First-principles data

rev-vdW-DF2 gives the band of the O-C stretch of CH bonded to two C and O (mixed with the rock of CH3 bonded to C; the higher in wavenumber of 2 such; one mode per cell) at the reacting site after the step O-SiMe3* + [AlMe2(OiPr)]2 → O-Al2Me3(OiPr)2* + SiMe4 (earlier: SiMe3(NMe2) binds at O-H and loses NMe2 as HNMe2) on alpha-cristobalite SiO2 (101) surface carrying 4.9 × 10¹⁴ single silanols/cm² (simulation cell of 1.6 nm²) (remark: not checked against measurements; the product may have lower forms) an IR band intensity per simulation cell (electric field along the surface normal) of 9.6 km/mol.
r²SCAN predicts that a copper substitutional on boron in boron nitride (BN) (space group F-43m, #216) (total magnetization (μB): 2 for q = 0, 1 for q = -1, metastable minimum for q = 0) (remark: the carrier changes its orbital on the way; such barriers missed their lab check, and real ones can be far lower) has an Eb (Marcus), hole capture, q = -1 of 1.07 eV.